Simulation summary

crystal  case  functional  remark  result
H_i in a-Sn-Zn-O (Sn:Zn = 1:1)  averaged over samples  HISS + transition-state theory with r²SCAN prefactors  a learned potential made the glass; the activation energy is too high, to judge by measurements on In-Ga-Zn oxides  common logarithm of the defect's effective diffusion coefficient in cm² s⁻¹, 100 °C, E_F = E_C, trapping at charge -1 included -19.0; common logarithm of the defect's effective diffusion coefficient in cm² s⁻¹, 200 °C, E_F = E_C, trapping at charge -1 included -15.3; common logarithm of the defect's effective diffusion coefficient in cm² s⁻¹, 300 °C, E_F = E_C, trapping at charge -1 included -12.8; common logarithm of the defect's effective diffusion coefficient in cm² s⁻¹, 400 °C, E_F = E_C, trapping at charge -1 included -11.1
amorphous GaZnO_x (Ga/Zn = 1/1)  O atom (neighbours Ga at 1.80 Å (which has 4 O), Ga at 1.84 Å (4 O), Zn at 1.96 Å (4 O)), quenched structure 5, no defects, broadening of 1 eV, energy axis shifted so the ZnO peak matches experiment  r²SCAN with half a core hole  such values missed their lab check; a learned potential made the glass  E_onset (O K-edge, σ = 0.25 Mb) 532.69 eV; centroid energy of the O K-edge absorption spectrum between 528 and 548 eV 539.44 eV; photon energy of the 1st of 2 absorption maxima at the oxygen K edge 536.7 eV; photon energy of O K-edge absorption peak 2 of 2 540.2 eV